Al2AsSb (space group P3m1, no. 156) by PET-MAD-S 1.6 (machine-learned potential) -> volume 26.2 Å³ per atom
Mn2Fe5Ni (space group Amm2) by PET-OMat-S (machine-learned potential) -> energy of formation 0.08 eV per atom
rutile VO2, uniaxial [001] strain of -1.2% by DFT (PBE) -> net moment 0.33 μB per atom
CuGaCl4 (space group P2/m, no. 10) by PBE+D3(BJ) (remark: without LO-TO splitting) -> top optical phonon 304 cm⁻¹
PbZnTe2 (space group I4/mcm, no. 140), external pressure of 2 GPa by HSE03 -> calculated band gap 0.27 eV
MoReP2Cl2 (space group P-6m2), at 1 GPa by PBE+D3(BJ) -> density of states within about 0.2 eV of the Fermi level 0.835 states/eV per atom
Fe5Co4Pd (space group P4/mmm, no. 123), ε_biax = +1% in the (001) plane by DFT (PBEsol) -> net moment 2.11 μB per atom
BaSrAu10 (space group P6/mmm, no. 191), uniaxial [0001] strain of +1.6% by WC -> calculated band gap 0.00 eV